DFT results

## otherwise H-covered Si(001)-2×1, with its top three layers of Ge, reaction Cl* + H* → HCl(g) (recombinative desorption; both atoms leave one Ge atom) with both atoms from the first of two neighbouring top atoms that aren't dimerised (GeH-Cl and GeH-H), 2.36 nm² surface cell
r2SCAN+rVV10 results
R(H-Cl) in the transition-state geometry, new bond: 1.59 Å
d(Ge–H) at the TS (bond cleaved): 1.69 Å
d(Ge–Cl) at the TS (bond cleaved): 2.68 Å
lower bound on the imaginary vibrational wavenumber of the transition state: 704 1/cm

## alpha-cristobalite SiO2 (101) surface, single silanol coverage 4.9 /nm², reaction Hf-O-H* + TiCl4 → Hf-O-TiCl3* + HCl (next cycle's ligand exchange; following O-H* + HfCl4 → O-HfCl3* + HCl and then O-HfCl3* + H2O → O-HfCl2(OH)* + HCl and then O-HfCl2(OH)* + H2O → O-HfCl(OH)2* + HCl and then O-HfCl(OH)2* + H2O → O-Hf(OH)3* + HCl; the grafted Hf is bonded to one O and one OH of the surface), 1.63 nm² surface cell
r2SCAN+rVV10 results
remark: other bonds change too
R(H-Cl) in the transition-state geometry, new bond: 1.38 Å
R(Ti-O) in the transition-state geometry, new bond: 1.88 Å
d(O–H) at the TS (bond cleaved): 1.52 Å
d(Ti–Cl) at the TS (bond cleaved): 2.64 Å
lower bound on the imaginary vibrational wavenumber of the transition state: 334 1/cm